First-principles data

An O atom (bonded to 2 Ga and 1 Zn; 3.19 Å from the defect) at interstitial H (charge -1; as H on metal; nearest metals Zn at 1.6 Å, Ga at 2.1 Å, Ga at 2.4 Å, Zn at 3.0 Å and Zn at 3.1 Å) in amorphous gallium zinc oxide with an atomic Ga:Zn ratio of 1:1 was studied in r²SCAN (remark: such values missed their lab check; a learned potential made the glass; usually not the lowest form at this charge; the sign means little, as η is near 1), where its quadrupole coupling C_Q of ¹⁷O equals -4.12 MHz and its field-gradient asymmetry η equals 1.
An indium–tin defect pair (In_Hf–Sn_Hf) in monoclinic hafnium(IV) oxide (charge -1, atom: In with 7 O at 2.10 to 2.39 Å, part of the defect) was studied in r²SCAN ΔSCF (remark: such values missed their lab check, which had only other elements), where its core-level In 3d binding-energy shift (relative to In on Hf's site at charge -1) equals 0.02 eV, its initial-state part of the In 3d shift (relative to In on Hf's site at charge -1) equals 0.02 eV and its final-state (screening) part of the In 3d shift (relative to In on Hf's site at charge -1) equals 0.00 eV.